First-principles data

Compound & Space group & System & Method & Remark & Result \\
\hline
AuIn2 & Fm-3m & +3.6% shear strain between [001] and [110] & r2SCAN+SOC & doubtful: the k-mesh, or the interpolation on it, may be too coarse & electronic density of states near the Fermi level (within about 0.2 eV) 0.328 states/eV per atom; mean magnitude of the group velocity on the Fermi surface 11.32 10⁵ m/s \\
LaZnSi & P-6m2 & - & WC & - & electronic density of states near the Fermi level (within about 0.2 eV) 0.877 states/eV per atom; mean magnitude of the group velocity on the Fermi surface 2.902 10⁵ m/s \\
Ge3Si4C3 & Cm & at 8 GPa & PBEsol+D3(BJ) & doubtful: the cell's symmetry or starting geometry may have kept it from a lower structure & electronic density of states near the Fermi level (within about 0.2 eV) 0.137 states/eV per atom \\
ZrNbMn2Ge2 & P4mm & at the lattice parameters of ZrNbV2Ge2 & v2-sregTM & - & electronic density of states near the Fermi level (within about 0.2 eV) 0.554 states/eV per atom; spin polarization around the Fermi energy -13.30 %; maximum atom-resolved spin moment 2.401 μ_B \\
Ga & Pm-3n & - & HSE06 & doubtful: the k-mesh, or the interpolation on it, may be too coarse & electronic density of states near the Fermi level (within about 0.2 eV) 0.406 states/eV per atom \\
Sn3STe5 & P3m1 & - & HSE06+D3(BJ) & - & electronic density of states near the Fermi level (within about 0.2 eV) 0.430 states/eV per atom \\
Co2Pt4AuPd & P4mm & - & LDA (VWN) & - & electronic density of states near the Fermi level (within about 0.2 eV) 1.152 states/eV per atom; spin polarization around the Fermi energy -30.57 %; maximum atom-resolved spin moment 1.897 μ_B \\
Ru3Ir2Ni2 & R-3m & +2% biaxial strain in the (10-10) plane & r2SCAN & - & electronic density of states near the Fermi level (within about 0.2 eV) 1.270 states/eV per atom; half-trace of the in-plane stress tensor (compression negative) 11.09 GPa \\
NbZr2N & Immm & - & PBEsol & - & electronic density of states near the Fermi level (within about 0.2 eV) 0.672 states/eV per atom; mean magnitude of the group velocity on the Fermi surface 2.726 10⁵ m/s \\
Ta2P3 & C2/m & - & mBEEF & - & electronic density of states near the Fermi level (within about 0.2 eV) 0.472 states/eV per atom \\
Pd2AuAgSn4 & P-3m1 & +1.5% uniaxial strain parallel to [0001] & SCAN & - & electronic density of states near the Fermi level (within about 0.2 eV) 0.328 states/eV per atom; tension-positive uniaxial stress 1.233 GPa \\
ScTiNi & P-62m & - & r2SCAN+rVV10 & - & electronic density of states near the Fermi level (within about 0.2 eV) 0.613 states/eV per atom \\